Simulation summary

| crystal | system | theory | r_min(Ni–Al) measured from the solute [angstrom] | r_min(Ni–Rh) measured from the solute [angstrom] | Bader partial charge of the Ni impurity atom [e] | on-site moment of the Ni solute by Hirshfeld population analysis [μB] | Ni solute Voronoi volume [Å^3] |
|---|---|---|---|---|---|---|---|
| substitutional Ni at the Rh site of the Σ5 (310)[001] symmetric tilt grain boundary in CsCl-type RhAl | lowest-energy site, one solute atom per 0.84 nm² | DFT-r2SCAN | 2.43 | 2.53 | -1.09 | 0.00 | 13.7 |